{"compound": "rhombohedral scandium hafnium zirconium nitride (Sc3Hf4ZrN8)", "space_group": "R-3m", "method": "r2SCAN", "resistivity times mean free path along worst axis [×10⁻¹⁶ Ω m²]": 10.8}
{"compound": "BaMg2Zn2", "space_group": "I4/mmm", "method": "r2SCAN", "resistivity times mean free path along worst axis [×10⁻¹⁶ Ω m²]": 15.5}